We ran DFT-r2SCAN on an O atom (bonded to 2 In and 2 Zn; 3.82 Å from the defect) at an O vacancy holding one H (charge -1; as H on metal; the missing O was bonded to 1 In, 1 Ga and 2 Zn; nearest metals Ga at 2.0 Å, In at 2.1 Å, Zn at 2.3 Å, Zn at 2.4 Å and In at 3.6 Å) in amorphous InGaZnO4 (remark: such values missed their lab check; a learned potential made the glass; it may ionize in a larger cell; metals trap two of the electrons, and in HSE06 such forms are almost never as stable as charge +1) and found that its C_Q (e²qQ/h) of ¹⁷O is 2.07 MHz and its EFG tensor asymmetry is 0.29.
We ran LAK on r2SCAN geometries on an O atom (bonded to 4 In; 2.63 Å from the defect) at interstitial H (charge +1; as a hydroxyl; nearest metals Ga at 2.5 Å, Zn at 2.6 Å, In at 2.7 Å, In at 2.9 Å and In at 3.1 Å) in amorphous multicomponent oxide with In, Ga and Zn cations in a mole ratio of 3:1:1 (remark: such values missed their lab check; a learned potential made the glass) and found that its C_Q (e²qQ/h) of ¹⁷O is 1.80 MHz.
When an O atom (bonded to 2 In and 2 Zn at 1.96 to 2.23 Å) in amorphous multicomponent oxide with In, Ga and Zn cations in a mole ratio of 3:1:2 (non-defective cell, melt-quench realization 3) is calculated with LAK on r2SCAN geometries (remark: such values missed their lab check; a learned potential made the glass), the C_Q (e²qQ/h) of ¹⁷O is -2.06 MHz.
We ran DFT-r2SCAN on an O atom (bonded to 1 In, 1 Ga and 1 Zn at 1.92 to 2.03 Å) in amorphous multicomponent oxide with In, Ga and Zn cations in a mole ratio of 1:2:1 (non-defective cell, melt-quench realization 3) (remark: such values missed their lab check; a learned potential made the glass) and found that its C_Q (e²qQ/h) of ¹⁷O is 3.58 MHz and its EFG tensor asymmetry is 0.44.
When an O atom (bonded to 2 In and 1 Ga at 1.89 to 2.12 Å) in amorphous In-Ga-Zn oxide (In:Ga:Zn = 2:2:1) (defect-free, quenched sample 6) is calculated with DFT-r2SCAN (remark: such values missed their lab check; a learned potential made the glass), the C_Q (e²qQ/h) of ¹⁷O is 5.58 MHz and the EFG tensor asymmetry is 0.84.
We ran HSE06 on r2SCAN geometries on an O atom (bonded to 2 In and 1 Ga; 3.86 Å from the defect) at an O vacancy holding two H (charge +2; as one H on metal and a hydroxyl; the missing O was bonded to 1 In and 3 Ga; nearest metals Ga at 1.9 Å, Ga at 2.2 Å, Ga at 2.3 Å, In at 2.5 Å and Ga at 3.6 Å) in amorphous In-Ga mixed oxide with a molar In-to-Ga ratio of 1:5 (remark: such values missed their lab check; a learned potential made the glass) and found that its C_Q (e²qQ/h) of ¹⁷O is 5.85 MHz.
We ran DFT-r2SCAN on an O atom (bonded to 2 In and 2 Zn; 2.84 Å from the defect) at an O vacancy holding one H (charge +1; as H on metal; the missing O was bonded to 1 In and 3 Zn; nearest metals Zn at 1.9 Å, Zn at 1.9 Å, Zn at 2.5 Å, In at 2.7 Å and In at 3.3 Å) in amorphous In-Zn mixed oxide with a molar In-to-Zn ratio of 1:3 (remark: such values missed their lab check; a learned potential made the glass; the structure isn't a minimum in HSE06) and found that its C_Q (e²qQ/h) of ¹⁷O is -2.21 MHz and its EFG tensor asymmetry is 0.31.
We ran HSE06 on r2SCAN geometries on an O atom (of a hydroxyl; neighbours Ga at 1.90 Å (which has 4 O), Ga at 1.96 Å (4 O); H at 0.995 Å; 0.99 Å from the defect) at an O vacancy holding two H (charge +2; as one H on metal and a hydroxyl; the missing O was bonded to 2 In and 1 Ga; nearest metals Ga at 1.9 Å, In at 2.1 Å, In at 2.2 Å, Ga at 3.2 Å and Ga at 3.2 Å) in amorphous multicomponent oxide with In, Ga and Zn cations in a mole ratio of 1:3:2 (remark: such values missed their lab check; a learned potential made the glass) and found that its C_Q (e²qQ/h) of ¹⁷O is 6.48 MHz and its EFG tensor asymmetry is 0.36.